Calculated properties

Ba4Sb3 (I-43d, cubic) by HSE → calculated band gap Eg 0.00 eV
Cu6ZnAl3(101) surface (P21/m, monoclinic) by the study of adsorption in HSE06+D4 (starting from r2SCAN's structures) → adsorption energy ΔE_Cl calculated with HSE06+D4 -1.00 eV
Lu2V2O7 (C2/m, monoclinic) by HSE → calculated min. direct gap 1.39 eV
AuSb (Pmma) by r2SCAN+rVV10 → average energy of a set of vacancies 0.18 eV
ordered AgIn0.5Ga0.5Se2(102) surface (I-4, tetragonal) by r2SCAN+rVV10 → surface energy σ 0.50 J/m^2
Ta3W (Immm), dilute Sn solute by r²SCAN → enthalpy of dissolution per Sn atom 0.17 eV, solution energy of Sn referenced to its chemical potential at saturation 0.79 eV, V(cell with one Sn solute) − V(pristine cell) 5.0 Å3
CdZn4Se5 (I-4m2) by r²SCAN → formation energy from the elements -0.82 eV atom⁻¹
Zr4CN3 (R-3m), interstitial B by r²SCAN (remark: with one N atom pushed out of its site) → binding energy of a single interstitial B atom -3.35 eV, ΔV on adding one B atom 13.8 Å3